{"compound": "CH3O adsorbed on Ru(0001) precovered with 11.8 F per nm²", "system": "1.02 nm² cell", "method": "RPBE//rev-vdW-DF2", "remark": "the same calculation in rev-vdW-DF2 missed its lab check on clean surfaces", "formation energy relative to CH4(g), H2O(g) and H2(g) [eV]": 1.89, "adsorption energy penalty vs. the clean surface (positive = weaker binding) [eV]": 0.71}